1. MgZn2Al3 in Cmmm, on the lattice of MgZn2Ga3: HSE06 DOS near E_F (about ±0.2 eV) 0.319 states/eV per atom
2. orthorhombic HfIrCu in Cmcm, -2.25% isotropic strain within the (010) plane: r2SCAN DOS near E_F (about ±0.2 eV) 0.509 states/eV per atom, strain energy 14.92 meV/atom, mean in-plane normal stress in the tension-positive convention -6.820 GPa
3. monoclinic Mo2PtS6 in C2/m, cell parameters taken from Sn2PtS6: OFR2 DOS near E_F (about ±0.2 eV) 0.456 states/eV per atom
4. tetragonal ordered CdS0.5Se0.25Te0.25 in P4mm: LDA DOS near E_F (about ±0.2 eV) 0.168 states/eV per atom
5. tetragonal TaVWRu in P4mm, uniaxial strain ε = -1.5% along [110]: HSE06 DOS near E_F (about ±0.2 eV) 0.268 states/eV per atom, mean Fermi velocity ⟨v_F⟩ 4.293 10⁵ m/s, strain energy 3.417 meV/atom, σ (uniaxial, tension positive) -4.725 GPa
6. Ru2Co2Ni in P2/m, -3% biaxial strain in the (001) plane: PBEsol DOS near E_F (about ±0.2 eV) 1.196 states/eV per atom, spin polarization ratio near the Fermi energy -24.67 %, highest spin magnetic moment among all atomic sites 1.721 μB, strain energy 42.28 meV/atom, mean in-plane normal stress in the tension-positive convention -20.64 GPa
7. LaYCuZn in P4mm, on the lattice of LaYAuZn: N12 DOS near E_F (about ±0.2 eV) 1.018 states/eV per atom, mean Fermi velocity ⟨v_F⟩ 2.798 10⁵ m/s
8. WP2 in C2/m, +3.6% shear strain between [100] and [010]: LAK DOS near E_F (about ±0.2 eV) 0.261 states/eV per atom
9. cubic ZrV3C4 in Pm-3m: PBEsol DOS near E_F (about ±0.2 eV) 0.543 states/eV per atom, modulus of rigidity (Hill average) 195.5 GPa, Hill-averaged Young's modulus 477.4 GPa, C11 598.4 GPa, C12 128.8 GPa, C44 172.9 GPa
10. tetragonal LaRhZnGe2 in I-4m2: AM05 DOS near E_F (about ±0.2 eV) 0.540 states/eV per atom
11. tetragonal HfTiPd in P4/nmm: HISS+SOC DOS near E_F (about ±0.2 eV) 0.514 states/eV per atom
12. Ca2Pd2Mg in Immm: r²SCAN+D3(BJ)-ATM DOS near E_F (about ±0.2 eV) 0.398 states/eV per atom
13. tetragonal LaRhSi in P4/nmm, cell parameters taken from CaRhSi: PBEsol+U DOS near E_F (about ±0.2 eV) 0.737 states/eV per atom
14. MnP-type WP in Pnma, +1.5% isotropic strain within the (001) plane: HSE06 DOS near E_F (about ±0.2 eV) 0.275 states/eV per atom, strain energy 6.766 meV/atom, mean in-plane normal stress in the tension-positive convention 5.069 GPa
15. hexagonal V4GaGeC2 in P-6m2: PBEsol DOS near E_F (about ±0.2 eV) 0.540 states/eV per atom, modulus of rigidity (Hill average) 126.5 GPa, Hill-averaged Young's modulus 312.4 GPa, C11 339.0 GPa, C12 99.45 GPa, C13 141.7 GPa
16. trigonal SnSi2Ge3 in P3m1, -0.5% isotropic strain within the (0001) plane: PBEsol DOS near E_F (about ±0.2 eV) 0.100 states/eV per atom, strain energy 0.679 meV/atom, mean in-plane normal stress in the tension-positive convention -0.759 GPa
17. cubic CaLaPdAg in F-43m: HSE06 DOS near E_F (about ±0.2 eV) 0.551 states/eV per atom, mean Fermi velocity ⟨v_F⟩ 5.804 10⁵ m/s, modulus of rigidity (Hill average) 20.23 GPa, Hill-averaged Young's modulus 53.95 GPa, C11 83.38 GPa, C12 39.31 GPa
18. tetragonal V2MoAu in P4/nmm: r²SCAN-L DOS near E_F (about ±0.2 eV) 0.841 states/eV per atom
19. tetragonal TiMo4Al3 in I4/mmm, cell parameters taken from TiCu4Al3: HSE06 (remark: doubtful: it relaxed to a cell whose proportions differ from the given one's by over 8%) DOS near E_F (about ±0.2 eV) 0.854 states/eV per atom
20. tetragonal ordered Hf0.5Zr0.5VGe in I4mm: PBEsol DOS near E_F (about ±0.2 eV) 0.532 states/eV per atom
21. cubic HfTaMo2 in Fm-3m: PBEsol DOS near E_F (about ±0.2 eV) 1.145 states/eV per atom, mean Fermi velocity ⟨v_F⟩ 5.431 10⁵ m/s, modulus of rigidity (Hill average) 56.35 GPa, Hill-averaged Young's modulus 155.0 GPa, C11 306.0 GPa, C12 158.1 GPa
22. rhombohedral ordered Sn0.875Si0.125 in R3m, biaxially strained by +1.5% in the (11-20) plane, cell otherwise fixed: HSE06 DOS near E_F (about ±0.2 eV) 0.032 states/eV per atom, strain energy 5.163 meV/atom, mean in-plane normal stress in the tension-positive convention 1.617 GPa
23. chalcopyrite CuTlTe2: SCAN+rVV10 DOS near E_F (about ±0.2 eV) 0.111 states/eV per atom
24. monoclinic CuSn2 in C2/m: LDA (VWN) DOS near E_F (about ±0.2 eV) 0.367 states/eV per atom
25. orthorhombic ordered Ti3Te0.5Se1.5 in Amm2: HSE06 DOS near E_F (about ±0.2 eV) 0.288 states/eV per atom
26. HfNbPd4 in Pmmm: r²SCAN+SOC DOS near E_F (about ±0.2 eV) 0.384 states/eV per atom
27. trigonal NbWTiC3 in P3m1: WC DOS near E_F (about ±0.2 eV) 0.493 states/eV per atom
28. orthorhombic Ti3Nb3Si4 in Amm2: r2SCAN DOS near E_F (about ±0.2 eV) 0.352 states/eV per atom
29. L12 TiPd3 in Pm-3m, +1.5% uniaxial strain along [111]: WC (remark: doubtful: the average over energy may be far from the value at the Fermi level itself, and can even change the other way) DOS near E_F (about ±0.2 eV) 0.605 states/eV per atom, mean Fermi velocity ⟨v_F⟩ 1.993 10⁵ m/s
30. cubic HgAl2 in Fm-3m, cell parameters taken from AuAl2: LDA DOS near E_F (about ±0.2 eV) 0.235 states/eV per atom, mean Fermi velocity ⟨v_F⟩ 8.899 10⁵ m/s
31. tetragonal SrAuIn2Ge in I4mm, uniaxial strain ε = -0.5% along [110]: HSE06 DOS near E_F (about ±0.2 eV) 0.215 states/eV per atom, strain energy 0.157 meV/atom, σ (uniaxial, tension positive) -0.396 GPa
32. orthorhombic TaNb2MoCo2 in Fmm2: rVV10 DOS near E_F (about ±0.2 eV) 0.989 states/eV per atom